Within r2SCAN meta-GGA, orthorhombic YPtAu2 (space group Cmcm, no. 63) is found to have an enthalpy of formation of -0.79 eV per atom.

tetragonal K2IrCl4F2 (space group I4/mmm, no. 139) was studied in r2SCAN meta-GGA, where its enthalpy of formation equals -1.74 eV per atom.

K2RaMnV2O8 (space group P-3m1) was studied in r²SCAN+U, where its enthalpy of formation equals -2.59 eV per atom.

orthorhombic vanadium (space group Fddd, no. 70) was studied in r2SCAN meta-GGA, where its enthalpy of formation equals 0.10 eV per atom.

Within r2SCAN meta-GGA, CaYMg2Au4 (space group R-3m) is found to have an enthalpy of formation of -0.74 eV per atom.

Within r²SCAN+rVV10, cubic NaBaHgAs (space group F-43m, no. 216) is found to have an enthalpy of formation of -0.77 eV per atom.

tetragonal NdAg2Si2 (space group I4/mmm, no. 139) was studied in r2SCAN meta-GGA, where its enthalpy of formation equals -0.47 eV per atom.

orthorhombic MgPt6Zn5 (space group Immm, no. 71) was studied in r2SCAN meta-GGA, where its enthalpy of formation equals -0.68 eV per atom.

trigonal Ce2H2TeSe (space group P-3m1, no. 164) was studied in r2SCAN meta-GGA, where its enthalpy of formation equals -1.52 eV per atom.

monoclinic CsLiSnO3 (space group P21/m, no. 11) was studied in r2SCAN meta-GGA, where its enthalpy of formation equals -1.86 eV per atom.

Within r2SCAN meta-GGA, tetragonal Ca2CoNi3As4 (space group P-4m2, no. 115) is found to have an enthalpy of formation of -0.68 eV per atom.

orthorhombic Zr2Au3Al4 (space group Cmce, no. 64) was studied in r2SCAN meta-GGA, where its enthalpy of formation equals -0.61 eV per atom.